First-principles data

Ca3As2P (P-62m) by DFT-HSE06 -> calculated band gap 0.5 eV
Ba3SnCl8 (I4/mmm) by DFT-HSE06 -> calculated band gap 4.8 eV
Fr2BrCl7 (I4/mmm) by DFT-HSE06 -> calculated band gap 2.9 eV
BaGd2Cl8 (C2/m) by r2SCAN+rVV10 -> calculated band gap 3.4 eV
K7SrLu2B15O30 (R32) by DFT-HSE06 -> calculated band gap 6.2 eV
La4NiGe3 (Pmm2) by DFT-HSE06 -> calculated band gap 0.0 eV
SnSb4O12 (I4/mmm) by DFT-HSE06 -> calculated band gap 2.5 eV
Rb3BiPa2O9 (P-3m1) by DFT-HSE06 -> calculated band gap 3.1 eV
Ag2InGeS4 (I-4) by DFT-r2SCAN -> calculated band gap 0.0 eV
CsLiUF8 (I-4) by DFT-HSE06 -> calculated band gap 4.5 eV
W2Rh5Ir (Amm2) by DFT-r2SCAN -> calculated band gap 0.0 eV
CoRu2Ir3 (P21/m) by DFT-HSE06 -> calculated band gap 0.0 eV